{"formula": "an O vacancy with added H near the interface of amorphous Al2O3 on ZnO(11-20)", "case": "0.5 Å into the ZnO from interface 1", "xc": "r2SCAN", "remark": "one site in one model; the passivant doesn't stay bonded at the defect; its depth differs with its charge; not checked against measurements", "H binding energy, E_F at the valence band top of ZnO, reference interstitial H 5.5 Å into ZnO, positive when bound [eV]": 1.27, "energy gained by moving H from an interstitial site 5.5 Å into ZnO to the bound site, E_F at the gap centre of ZnO [eV]": 1.27}
{"formula": "pristine AlN(10-10)", "case": "etch step *AlCl2 + HCl(g) → *AlCl2-Cl + H (on 1 N), where Cl is shared with Al (HCl splitting its H-Cl bond; once the site has reacted with 2 HCl), in-plane cell area of 0.93 nm²", "xc": "r2SCAN+rVV10", "remark": "the molecule first splits at other atoms; the reference surface relaxed to a lower form; the saddle covers only a later part of the step; the site starts with other ligands than the equation's; charges from the smooth valence density", "QTAIM charge of the reacting Al atom in the transition state [e]": 2.40, "QTAIM charge of the reacting N atom in the transition state [e]": -2.04, "QTAIM charge of the reacting Cl atom in the transition state [e]": -0.83, "QTAIM charge of the reacting H atom in the transition state [e]": 0.42}
{"formula": "beta-silicon nitride", "case": "Hf_Si–Hf_Si complex, charge -1, spin 1/2, about C1 symmetry, nucleus: Si with 4 N at 1.68 to 1.75 Å, 3.0 Å from the atom with the most spin", "xc": "DD-PBE0 on HSE06 geometries", "remark": "the isotropic part lacks core polarization", "Fermi-contact hyperfine coupling a for silicon-29 [MHz]": -2.67, "²⁹Si anisotropic HFCC A_aniso (A∥ = A_iso + 2A_aniso) [MHz]": -2.97}
{"formula": "the reaction CH3CH2I* → CH3CHI* + H* on Rh(111) precovered with 9.9 F per nm²", "case": "1.01 nm² cell", "xc": "harmonic transition-state theory on RPBE//rev-vdW-DF2", "remark": "any barrier to entering the layer is left out", "log10 of the reactive uptake coefficient at 300 °C, excluding site blocking by the layer": -10.0}
{"formula": "alpha-quartz GeO2", "sg": "P3121", "case": "P on Ge's site, net spin 1 μB at charge 0 and 0 μB at charge -1", "xc": "HISS", "remark": "one charge is never the lowest (negative U); such values missed their lab check", "vertical optical emission energy, conduction band to defect, charge 0 before capture [eV]": 0.41, "vertical photoionization energy for electron emission from charge state -1 [eV]": 3.23, "E_em^vert (h⁺ capture, initial q = -1) [eV]": 3.68, "vertical absorption energy for exciting a valence band electron to the defect at charge 0 [eV]": 6.50}
{"formula": "*ZrBr2 + *H → *ZrBr + *HBr on ZrAl3(110) (D0₂₃, Al-terminated)", "xc": "rev-vdW-DF2", "remark": "this method missed its lab check", "E_act vs. separately adsorbed reactants [eV]": 2.01}
{"formula": "reaction Hf(MeCp)2(NH3)* → Hf(MeCp)(NH3)* + (MeCp)* on Hf/N-terminated HfN(100)", "xc": "optB88-vdW//rev-vdW-DF2", "remark": "the same calculation in rev-vdW-DF2 missed its lab check", "barrier height from the adsorbed reactant to the transition state [eV]": 0.52}
{"formula": "aqueous oxidation of the Si-B bond of SiH2(OH)-BH3⁻ (a cluster model of boron-doped silicon) by H2O2 with F⁻", "case": "concerted oxidation pathway, 3 extra explicit waters, 1 mol L⁻¹ pre-associated etchant", "xc": "LC-ωPBE-D3(BJ)/SMD//B3LYP-D4", "remark": "this method missed its lab check; continuum solvation is poor at so high a charge", "Gibbs free energy of association of the separated reactants into the reactant complex at 25 °C [kJ/mol]": 25.2, "G_TS − G_reactants (separated reactants) for forming Si-O and B-O, breaking Si-B and O-O and transferring H, at 25 °C [kJ/mol]": 151.7, "ΔG(separated reactants → product complex) at 25 °C [kJ/mol]": -453.6}
{"formula": "ZrCp(NMe2)3 adsorbed on GaN(0001), with NH2 on three in four of the top Ga atoms and NH3 on the rest", "case": "coverage 0.95 × 10¹⁴ cm⁻², molecular state", "xc": "r2SCAN+rVV10", "remark": "the slab has an unscreened polarization field", "surface distortion energy [eV]": 0.01, "deformation energy of the adsorbate [eV]": 0.09, "interaction energy of the strained adsorbate and surface in the distortion/interaction analysis [eV]": -0.86, "nonlocal dispersion component of E_ads [eV]": -0.63}
{"formula": "Au (gold)", "sg": "Fm-3m", "case": "Zr_Au at the (111) CTB, referenced to the corresponding site in the bulk crystal", "xc": "RPBE on rescaled r2SCAN geometries (VASP)", "remark": "not checked against measurements", "relative energy of the site with local hexagonal stacking at a distance of 0.0 Å from the middle of the fault [eV]": 0.035, "E_seg (cubic stacking, 2.4 Å from the fault midplane) [eV]": -0.005}
{"formula": "monoclinic zirconium dioxide", "case": "point defect Se_O, O site type: 3 × Zr at mean 2.09 Å, spin polarization 0 μB at q = +4 and 1 μB at q = +3, metastable minimum used for q = +4", "xc": "HISS", "remark": "it has rearranged away from the named sites; one charge is never the lowest (negative U); the carrier moves to other atoms on the way, and a lower barrier may exist; such barriers missed their lab check, and real ones can be far lower", "classical electron-capture energy barrier from the crossing of the configuration-coordinate curves, initial charge +4 [eV]": 1.59, "Marcus barrier for conduction-band electron capture by the +4 charge state [eV]": 0.23}
{"formula": "monoclinic hafnia", "sg": "P2_1/c", "case": "Al_Hf–V_O complex, O site type: 4 × Hf at mean 2.20 Å, spin polarization 1 μB at q = 0 and 0 μB at q = -1, metastable minimum used for q = 0", "xc": "HSE06", "remark": "such values missed their lab check", "structural relaxation energy of the q = 0 state from the atomic positions of the q = -1 state [eV]": 1.01, "Huang–Rhys factor on the q = 0 potential energy surface, starting from the q = -1 structure": 30, "ħω_eff, charge state q = 0, along the 0/-1 configuration coordinate [meV]": 28, "structural relaxation energy of the q = -1 state from the atomic positions of the q = 0 state [eV]": 0.99, "Huang–Rhys factor on the q = -1 potential energy surface, starting from the q = 0 structure": 29, "ħω_eff, charge state q = -1, along the 0/-1 configuration coordinate [meV]": 28}
{"formula": "fluorinated β-Ga2O3(010) with 11.6 F/nm²", "case": "ligand transfer F* + Ga(NMe2)3 → NMe2* + GaF(NMe2)2, which hands NMe2 to a top Ga atom (originally bonded to 3 F and 2 O), cell area 1.37 nm²", "xc": "RPBE//r2SCAN+rVV10", "remark": "r2SCAN+rVV10 missed its lab check on barriers; a higher saddle may lie on the way; the surface is metastable, as it has a lower form", "ΔE‡ relative to the adsorbed state [eV]": 1.43, "apparent activation barrier relative to the separated reactants [eV]": 0.25, "E_a,rev (from the adsorbed products) [eV]": 1.32, "E_a,overall (largest rise from any state to a later one, incl. desorption) [eV]": 1.43}
{"formula": "ordered Hf0.5Zr0.5O2", "sg": "Pc", "case": "Sc_Hf–Sr_Hf complex, polar orthorhombic phase, Hf and Zr in alternate (001) planes, charge 0, spin 1/2, about C1 symmetry, nucleus: Zr with 7 O at 2.01 to 2.29 Å, 4.04 Å from the atom with the most spin", "xc": "PBEsol on HSE06 geometries", "remark": "a lower, rearranged state exists; the isotropic part is numerically unsure by about 3 MHz; the isotropic part lacks core polarization", "a_iso(⁹¹Zr) [MHz]": -15.1}
{"formula": "ZnInGaO4", "sg": "R3m", "case": "W on In's site, ordered model, charge +3, no free-carrier scattering, 1e20 defects/cm³", "xc": "HSE06 (partly with r2SCAN force constants) + T-matrix and Boltzmann transport", "remark": "the same calculation in r2SCAN missed its lab check on dopants that give free carriers; the defect's scattering is probably a little low; the change in the bonds probably reaches beyond the atoms calculated; the real, disordered material conducts heat much less well", "κ_L ∥ c at room temperature [W/(m·K)]": 11.9}
{"formula": "SiH2(NHtBu)2 adsorbed on Si0.5Ge0.5(100), with OH on each dimer's Si and H on its Ge, on alternate sides of the row", "case": "coverage 0.41 per nm², intact", "xc": "rev-vdW-DF2//r2SCAN+rVV10", "remark": "not checked against measurements; one random arrangement of the alloy", "binding energy to the surface (negative if bound) [eV]": -0.99}
{"formula": "antipolar orthorhombic (Pbca) Hf0.5Zr0.5O2 with Ca on 6.25% of the cation sites and compensating vacancies on 3.12% of the O sites", "case": "clamped to the polar phase's (111) plane at 0% biaxial strain, in its own lowest orientation, one quasi-random Hf15Zr15Ca2O62 cell", "xc": "HSE06 on r2SCAN+rVV10 geometries", "remark": "not checked against measurements", "relative energy with respect to the ferroelectric Pca2_1 film [meV per formula unit]": -11.9}
{"formula": "Pt in place of one Ti atom 1.1 Å below the Si/Ti-terminated Ti5Si3(0001) surface", "xc": "rev-vdW-DF2", "signed vertical distance of Pt above the clean slab's top atoms [Å]": -1.19, "off-center displacement of Pt [Å]": 0.06, "minimum Pt–Si interatomic distance [Å]": 2.48, "minimum Pt–Ti interatomic distance [Å]": 2.64, "Bader charge of the platinum atom [e]": -1.41, "maximum displacement of the host atoms [Å]": 0.21}
{"formula": "amorphous Ga-Zn-O with Ga:Zn = 1:1", "case": "O atom (neighbours Ga at 1.82 Å (which has 4 O), Ga at 1.93 Å (5 O), Zn at 1.97 Å (4 O)), defect-free, melt-quenched sample 6, broadened by 1 eV, energy scale aligned to the experimental peak of ZnO", "xc": "r2SCAN with half a core hole", "remark": "such values missed their lab check; a learned potential made the glass", "E_onset (O K-edge, σ = 0.25 Mb) [eV]": 532.37, "E_centroid (O K-edge XAS, 528–548 eV) [eV]": 539.30, "O K-edge XAS peak position (1st of 3 peaks) [eV]": 534.5, "O K-edge NEXAFS peak energy (2nd peak out of 3) [eV]": 538.2, "O K-edge XAS peak energy E_peak (3rd of 3) [eV]": 542.9}
{"formula": "pristine iridium (111) substrate", "case": "N atom (bonded to 2 C and Hf) of intact adsorbed HfCp(NMe2)3, at a coverage of 0.98/nm²", "xc": "r2SCAN on r2SCAN+rVV10 geometries", "remark": "partly dissociated, with a bond stretched by over 18%; the hole is probably overscreened in this small cell; a charge-transfer final state, so the main line may lie higher", "Bader charge on core-ionised N, counting the hole's positive charge [e]": -1.19, "Bader electrons gained by the adsorbate upon core-hole creation (overestimates the charge transfer)": 0.82}
{"formula": "CoSi2", "sg": "Fm-3m", "case": "Ir migration by the vacancy mechanism, starting from Ir on Si's site and a vacancy of Si, whose lowest pair has Ir moved to Co's site, rich limits set by the pure elements or spontaneous vacancies, ignoring other compounds", "xc": "PBEsol on r2SCAN geometries", "remark": "the same calculation in r2SCAN missed its lab check; an upper bound; a lower path may be missing; diffusion in real samples may be far faster", "Q with thermal equilibrium vacancies (Co-rich limit) [eV]": 3.37, "Q with thermal equilibrium vacancies (Si-rich limit) [eV]": 4.24}
{"formula": "amorphous SiO2 with 4.1 OH/nm²", "case": "those unreacted O-H bonds that were held in place (1 per cell) around the step (O)2Hf(NEtMe)2* + H2O → (O)2Hf(NEtMe)(OH)* + HNEtMe (earlier: Hf(NEtMe)4 binds at O-H and loses NEtMe as HNEtMe, then the grafted group loses NEtMe as HNEtMe to another O-H), simulation cell of 1.5 nm²", "xc": "finite-field PBEsol", "remark": "not checked against measurements; one small patch, and a learned potential made the glass; each bond is taken as a local mode", "summed IR stretch intensity (before the step, E ⊥ surface) [km/mol]": 1}
{"formula": "MoP (molybdenum phosphide)", "sg": "P-6m2", "case": "In diffusion via vacancies, on the Mo sublattice, in a pair with one Mo vacancy", "xc": "r2SCAN", "remark": "this method missed its lab check; a structure wasn't relaxed in its final electronic state; a saddle isn't fully relaxed", "extrinsic diffusion activation energy (fixed vacancy concentration) [eV]": 3.53}
{"formula": "O2 adsorbed on fluorinated α-Al2O3(0001), with 5.1 terminal F and 5.1 bridging F per nm²", "case": "coverage 0.73 per nm², intact", "xc": "rev-vdW-DF2//r2SCAN+rVV10", "remark": "not checked against measurements", "binding energy to the surface (negative if bound) [eV]": -0.11}